DFT results

YAu4 [C2/m], (110) surface, 10.6 Å film by HSE06 → density of states within about 0.2 eV of the Fermi energy 0.313 states/eV per atom
HfTiCu [P4/nmm], (001) surface, 10.6 Å film by PBEsol → density of states within about 0.2 eV of the Fermi energy 1.332 states/eV per atom
CoFe2Ni3 [Cmmm], (1 0 0)-oriented surface, 3.5 Å film by r²SCAN → density of states within about 0.2 eV of the Fermi energy 0.851 states/eV per atom, spin polarization near the Fermi level -63.56 %, largest single-site spin moment (m_max) 3.202 μB
Ir5Rh [Amm2], (1 1 0)-oriented surface, 5.8 Å film by r²SCAN → density of states within about 0.2 eV of the Fermi energy 1.112 states/eV per atom
fluorite-type neptunium dihydride, (1 1 1)-oriented surface, 14.8 Å film by PBEsol (remark: not the ground state) → density of states within about 0.2 eV of the Fermi energy 1.505 states/eV per atom, spin polarization near the Fermi level 80.95 %, largest single-site spin moment (m_max) 3.031 μB
AlZr4 [I4/m] by LDA → density of states within about 0.2 eV of the Fermi energy 1.266 states/eV per atom
Ir5Ta4Zn [P4/mmm] by r²SCAN → density of states within about 0.2 eV of the Fermi energy 0.699 states/eV per atom
PoZr [P63/mmc], (10-10)-oriented surface, 13.0 Å film by PBEsol → density of states within about 0.2 eV of the Fermi energy 0.553 states/eV per atom
HfSiTa [P4/nmm], (1 0 0)-oriented surface, 5.7 Å film by HSE06 → density of states within about 0.2 eV of the Fermi energy 0.639 states/eV per atom
MgCu5 [C2/m], (100) surface, 11.6 Å film by r2SCAN+D3(BJ)-ATM → density of states within about 0.2 eV of the Fermi energy 0.344 states/eV per atom
B19 TiPd [Pmma], (100) surface, 9.1 Å film by HSE12s → density of states within about 0.2 eV of the Fermi energy 0.820 states/eV per atom
CrMnV3 [Cmcm] by HSE06 → density of states within about 0.2 eV of the Fermi energy 0.484 states/eV per atom
CuPt5W4 [P4/mmm], (1 0 1)-oriented surface, 10.8 Å film by LDA → density of states within about 0.2 eV of the Fermi energy 0.759 states/eV per atom
SSb4Sc5 [I4/mmm] by HSEsol → density of states within about 0.2 eV of the Fermi energy 0.211 states/eV per atom
NiCu2 [P-3m1], (10-11) surface, 10.2 Å film by LDA → density of states within about 0.2 eV of the Fermi energy 0.680 states/eV per atom
Ag3Pt2 [I4/mmm], (0 0 1)-oriented surface, 10.3 Å film by HSE06 → density of states within about 0.2 eV of the Fermi energy 0.304 states/eV per atom
NSeTi3 [Cmcm], (1 1 0)-oriented surface, 12.2 Å film by LDA → density of states within about 0.2 eV of the Fermi energy 0.636 states/eV per atom
NbW3 [Fm-3m], (1 1 0)-oriented surface, 9.0 Å film by optB86b-vdW → density of states within about 0.2 eV of the Fermi energy 0.717 states/eV per atom
C4Mo2TiZr [C2/m], (0 1 0)-oriented surface, 7.7 Å film by HISS → density of states within about 0.2 eV of the Fermi energy 0.316 states/eV per atom
Al3CoSc2 [P63/mmc], (10-10)-oriented surface, 9.1 Å film by PBEsol → density of states within about 0.2 eV of the Fermi energy 0.702 states/eV per atom
Au2Ba5Rh [Pbam], (0 1 0)-oriented surface, 13.4 Å film by HSE06 → density of states within about 0.2 eV of the Fermi energy 0.705 states/eV per atom
ZrInTe [I4/mmm] by r2SCAN+SOC → density of states within about 0.2 eV of the Fermi energy 0.430 states/eV per atom
IrNdP [I41md], (1 1 0)-oriented surface, 4.3 Å film by r²SCAN → density of states within about 0.2 eV of the Fermi energy 0.799 states/eV per atom, spin polarization near the Fermi level 78.36 %, largest single-site spin moment (m_max) 3.277 μB
lead dioxide [Pnma], (1 0 0)-oriented surface, 16.3 Å film by PBEsol → density of states within about 0.2 eV of the Fermi energy 0.169 states/eV per atom